Computed values

[DFT-r2SCAN] fluorinated monoclinic HfO2(-111) surface with 18.3 F atoms per nm², one impact of a neutral 50 eV Ar atom, incident at 75° from the normal, on a line that passes 0.66 Å from F 1.8 Å above the top and 1.29 Å from F 1.0 Å above the top, slab at 0 K, at the moment of the greatest force on the projectile (remark: not checked against measurements; one trajectory, not a mean): potential energy relative to the slab at rest and the projectile at infinity = 10.91 eV
[PBEsol on r2SCAN geometries] bare (0001) surface of β-Si3N4 in a reconstructed form, one impact of a neutral 25 eV Ar atom, incident along the normal, aimed at a point 0.1 Å from the highest Si atom, on a line that passes 0.10 Å from Si 0.6 Å below the top and 1.66 Å from N at the top, slab at 0 K, at the moment of the greatest force on the projectile (remark: not checked against measurements; one trajectory, not a mean): potential energy relative to the slab at rest and the projectile at infinity = 13.96 eV
[RPBE on r2SCAN geometries] Mo(110) with 0.5 ML O in threefold hollows, (2×1), one impact of a neutral 50 eV Ar atom, incident at 30° from the normal, on a line that passes 0.18 Å from Mo at the top and 1.82 Å from O 1.1 Å above the top, slab at 0 K, at the moment of the greatest force on the projectile (remark: not checked against measurements; one trajectory, not a mean): potential energy relative to the slab at rest and the projectile at infinity = 36.76 eV
[r2SCAN+rVV10 on r2SCAN geometries] rearranged amorphous Al2O3 with F, one impact of a neutral 35 eV Ar atom, incident along the surface normal, on a trajectory passing 1.32 Å from the F atom 0.7 Å above the top and 1.45 Å from the Al atom 0.5 Å below the top, substrate at 0 K, at the moment of maximum force on the projectile (remark: not checked against measurements; one trajectory, not a mean; a learned potential made the glass): potential energy relative to the slab at rest and the projectile at infinity = 10.50 eV
[r2SCAN+rVV10 on r2SCAN geometries] MoS2 monolayer, one impact of a neutral 5 eV O atom, incident along the normal, aimed at a point 0.1 Å from the highest Mo atom, on a line that passes 1.77 Å from S at the top and 1.80 Å from S at the top, slab at 0 K, at the moment of the greatest force on the projectile (remark: not checked against measurements; one trajectory, not a mean): potential energy relative to the slab at rest and the projectile at infinity = 1.76 eV
[RPBE on r2SCAN geometries] pristine amorphous InGaZnO4 surface, one impact of a neutral 35 eV Ar atom, incidence along the surface normal, lateral distance 0.86 Å to the O atom 2.0 Å below the top and 1.02 Å to the Zn atom 2.0 Å below the top, slab temperature 0 K, at peak projectile force (remark: not checked against measurements; one trajectory, not a mean; a learned potential made the glass): potential energy relative to the slab at rest and the projectile at infinity = 19.78 eV
[PBEsol on r2SCAN geometries] free sheet of graphene, one impact of a neutral 50 eV Ar atom, normal incidence, aim line 1.10 Å off one topmost C and 1.11 Å off a second topmost C, 0 K, frame of greatest force on the projectile (remark: not checked against measurements; one trajectory, not a mean): potential energy relative to the slab at rest and the projectile at infinity = 19.45 eV
[DFT-r2SCAN] Cl-terminated Si0.5Ge0.5(100)-(2×1) (one Cl per dimer atom), one impact of a neutral 25 eV Ne atom, impinging along the normal, aimed 0.1 Å from the highest Si, with the line 0.64 Å from an Cl atom 1.9 Å over the top and 0.10 Å from an Si atom in the top level, surface at 0 K, at maximum projectile force (remark: not checked against measurements; one trajectory, not a mean): potential energy relative to the slab at rest and the projectile at infinity = 13.34 eV
[RPBE on r2SCAN geometries] bare TiN(100), one impact of a neutral 5 eV O atom, incident along the normal, aimed at a point 0.1 Å from the highest Ti atom, on a line that passes 0.10 Å from Ti 0.2 Å below the top and 0.10 Å from N 2.2 Å below the top, slab at 0 K, at the moment of the greatest force on the projectile (remark: not checked against measurements; one trajectory, not a mean): potential energy relative to the slab at rest and the projectile at infinity = 5.17 eV
[DFT-r2SCAN] amorphous SiO2 with 1.4 free OH per nm², one impact of a neutral 25 eV Cl atom, incident along the normal, on a line that passes 0.34 Å from O 0.6 Å below the top and 1.46 Å from Si 1.2 Å below the top, slab at 0 K, at the moment of the greatest force on the projectile (remark: not checked against measurements; one trajectory, not a mean; a learned potential made the glass): potential energy relative to the slab at rest and the projectile at infinity = 8.51 eV
[DFT-r2SCAN] initially bare Si(100), with buckled dimers (p(2×2)), after adding 10.2 Cl per nm², one impact of a neutral 15 eV Ar atom, incident along the normal, aimed at a point 0.1 Å from the highest atom, which is Cl, on a line that passes 0.10 Å from Cl 1.0 Å above the top and 1.68 Å from Si at the top, slab at 0 K, at the moment of the greatest force on the projectile (remark: not checked against measurements; one trajectory, not a mean): potential energy relative to the slab at rest and the projectile at infinity = 7.40 eV
[PBEsol on r2SCAN geometries] bare (100)-oriented MgO surface, one impact of a neutral 25 eV Ar atom, incident along the normal, on a line that passes 0.62 Å from O at the top and 1.48 Å from Mg at the top, slab at 0 K, at the moment of the greatest force on the projectile (remark: not checked against measurements; one trajectory, not a mean): potential energy relative to the slab at rest and the projectile at infinity = 8.97 eV
[DFT-r2SCAN] bare (100) face of Ge with tilted dimers in p(2×2) periodicity, one impact of a neutral 15 eV Ar atom, perpendicular incidence, path 1.00 Å from one Ge lying 1.6 Å below the top and 1.57 Å from a second Ge lying 3.0 Å below the top, slab temperature 0 K, at the time of largest force on the projectile (remark: not checked against measurements; one trajectory, not a mean): potential energy relative to the slab at rest and the projectile at infinity = 7.33 eV
[DFT-r2SCAN] bare (10-10)-oriented GaN surface, one impact of a neutral 15 eV Ar atom, normal incidence, impact parameter 1.79 Å to a topmost N and 1.80 Å to Ga at 0.3 Å below the top, T = 0 K, at maximum force on the projectile (remark: not checked against measurements; one trajectory, not a mean): potential energy relative to the slab at rest and the projectile at infinity = 10.07 eV